Calculated properties

Crystal, Symmetry, Case, Method, Remark, Result
amorphous Ga-Zn mixed oxide with a molar Ga-to-Zn ratio of 1:2, -, "Zn atom (neighbours O at 1.92, 2.06 and 2.28 Å; H at 1.55 Å; nearest metal Zn at 3.26 Å; 1.55 Å from the defect) at interstitial H (charge -1; as H on metal; nearest metals Zn at 1.6 Å, Ga at 2.9 Å, Zn at 3.0 Å, Zn at 3.2 Å and Ga at 3.4 Å)", HSE06 ΔSCF on r2SCAN geometries, "not checked against measurements; a learned potential made the glass; usually not the lowest form at this charge; without the cell's charged background, about 0.2 eV higher per unit of positive charge", Zn 2p core-level binding energy shift relative to the Zn average in the defect-free film -0.42 eV
amorphous Al3O3N, -, "reaction Al-O + NH3 → Al-NH2 + H-O of one molecule with one Al-O bond, at the bond with the lowest transition state found", r2SCAN on r2SCAN+rVV10 geometries, "barely checked against measurements; a learned potential made the glass; probably about 0.2 eV too low, to judge by coupled cluster on molecules; the search is unsure in glasses with a metal; the attacked bond doesn't fully break; a higher saddle may lie on the way; includes the molecule's move from another atom, where it may react more easily", transition-state energy above the molecule's lowest state beside the bond 0.58 eV
glassy InGaZnO₄, -, "O atom (neighbours Ga at 1.90 Å (which has 4 O), Zn at 1.93 Å (3 O), Zn at 2.14 Å (4 O), In at 2.19 Å (5 O)), defect-free, quenched sample 1, 1 eV broadening, energy scale calibrated to ZnO's measured peak", r2SCAN with a full core hole, not checked against measurements; a learned potential made the glass, O K-edge σ_abs at peak 1 of 3 1.72 Mb; O K-edge XAS peak cross-section (peak 2 of 3) 0.50 Mb; O K-edge XANES peak cross-section (peak 3 of 3) 0.51 Mb
β-Si3N4(0001) with 6.0 NH2 and 6.0 NH per nm², -, "reaction N-H* + N-Ga(NH2)2* → (N)2Ga(NH2)* + NH3 (condensation; following N-H* + GaMe3 → N-GaMe2* + CH4 and then N-GaMe2* + NH3 → N-GaMe(NH2)* + CH4 and then N-GaMe(NH2)* + NH3 → N-Ga(NH2)2* + CH4; the grafted Ga is bonded to one N and one NH2 of the surface), 1.50 nm² cell", r2SCAN+rVV10, the saddle covers only part of the step, zero-point vibrational energy correction to the activation barrier -0.03 eV
HfZrO4, Pc, "C on O's site next to interstitial H, on the O site with 2 Hf + 2 Zr neighbours at a mean 2.19 Å, net spin 1 μB at charge 0 and 0 μB at charge -1, in a metastable form at charge 0", DD-r2SCAN, one charge is never the lowest (negative U); the host also self-traps holes; such values missed their lab check, luminescence band width at 0 K for capture of a hole by the defect with charge -1 0.50 eV
GaN, -, "manganese-nitrogen pair (Mn_Ga–Nᵢ), charge +1, spin 2, about Cs symmetry, nucleus: Ga with 4 N at 1.90 to 2.01 Å, 3.44 Å from the atom with the most spin, mean of 2 alike", PBEsol on HSE06 geometries, a state with opposed spins is lower; not HSE06's ground state; the isotropic part lacks core polarization, "Fermi contact term for ⁶⁹Ga 16.2 MHz; b(⁶⁹Ga) (axial hf term, A∥ = a + 2b) 5.12 MHz"
AlP (space group F-43m) doped with 7.6×10²⁰ cm⁻³ Cd occupying 3.12% of the Al sublattice, -, "periodic array of neutral dopants, at the undoped r2SCAN lattice, site symmetry -43m", r²SCAN, not checked against measurements, mean nearest-neighbour distance of cadmium 2.518 Å; off-site displacement of the cadmium atom 0.00 Å; average first-shell distance around the replaced atom in the undoped lattice 2.372 Å
atomic H adsorbed on Si-terminated IrSi(011) (axes b < a < c) precovered with 15.3 Si per nm², -, 1.57 nm² cell, rev-vdW-DF2, this method missed its lab check on clean surfaces; the surface itself rearranges; the layer is metastable, formation energy with H₂(g) as the reference state -0.80 eV; change in adsorption energy relative to the clean surface (positive = weaker binding) -0.44 eV
TiC, "Fm3̄m, cubic", rhenium incorporated on the titanium sublattice (Re_Ti), r²SCAN, -, net Bader charge of rhenium 1.45 e; local magnetic moment on Re 0 μB; minimum Re-C distance 2.14 Å
the reaction NiCp(NO)(g) + 5 O2(g) → Ni(s) + 5 CO2(g) + 3/2 H2(g) + 1/2 N2(g) + H2O(g), -, -, r2SCAN+rVV10//rev-vdW-DF2, "this method missed its lab check, putting depositions too far uphill", "electronic energy of reaction -22.61 eV; ΔG_rxn (200 °C, each gas at 1 bar) -23.81 eV; ΔG_rxn (300 °C, each gas at 1 bar) -24.03 eV; ΔG_rxn (400 °C, each gas at 1 bar) -24.26 eV"
Al2O3 on 4H-SiC(0001), -, O atom (bonded to 1 C at 1.44 Å and 1 Al at 1.75 Å with an angle of 138°; 2.4 Å from the defect's centre; 0.5 Å into the amorphous Al2O3 from the interface at the C face (000-1) of 4H-SiC) at an O vacancy (charge -1; spin moment 1 μB; 1.8 Å into the amorphous Al2O3 from the interface at the C face (000-1) of 4H-SiC) in a stack, PBEsol ΔSCF on HSE06 geometries, atoms' shifts narrowly missed their lab check; one small model of the interface; the mean of any spin-split line, O 1s core-level shift with respect to the mean binding energy in the interior of a-Al₂O₃ without the defect -0.69 eV
CH₄* dissociation to CH₃* + H* on the (110) face of Al-terminated D0₂₃ (ZrAl3-type) ZrAl₃, -, -, optB88-vdW//rev-vdW-DF2, not checked against measurements, "reaction energy relative to isolated adsorbed species, without coadsorbate interactions 0.11 eV"
PtAl₂, "Fm3̄m, cubic", "free-standing [110] nanowire (d = 1.05 nm), 21 atoms per repeat, as Al14Pt7", r²SCAN, -, fractional coordination loss 1 − ⟨Z⟩/Z_bulk of the ideal cut (neighbors within 3.07 Å) 26 %; fraction of atoms with CN < CN_bulk in the ideal bulk-truncated structure 76 %
ferroelectric o-phase (Pca21) Hf₀.₅Zr₀.₅O₂ (001) layer between two grounded Ti-terminated TiN (111) contacts, -, "8 cation planes thick, ordered alloy, rock-salt TiN strained to fit the film, abrupt single-domain model, polarization counted from cubic fluorite, with 1/2 O removed for each outermost cation at its top interface", PBEsol on r2SCAN+rVV10 geometries, "not checked against measurements; such voltages were far off in lab checks, mostly with the wrong sign", "built-in voltage (Φ_Bn,top − Φ_Bn,bottom)/q at D = 0 0.08 V"
ordered GeSe₀.₂₅S₀.₇₅, "P1̄, triclinic", "copper incorporated on the germanium sublattice (Cu_Ge), an ordered alloy, on the 2i site with 2 S + 1 Se neighbours at a mean 2.48 Å", DD-RSH-CAM, this method missed its lab check, maximum stable charge state 0.00 e; minimum stable charge state -1 e
the reaction MoO2I* → MoOI* + O* on Mo/Si-terminated tetragonal MoSi2(110), -, -, RPBE//rev-vdW-DF2, this method puts whole depositions too far uphill, "reaction energy relative to isolated adsorbed species, without coadsorbate interactions -0.06 eV"